{"compound": "Y3Cu2Ge4", "space_group": "C2/m, #12", "method": "phonons alone in r2SCAN, at 300 K", "electron mean free path λ at 300 K (r2SCAN) [nm]": 5.5}
{"compound": "Sc3Rh2Ga9", "space_group": "Immm", "method": "phonons alone in r2SCAN, at 300 K", "electron mean free path λ at 300 K (r2SCAN) [nm]": 7.0}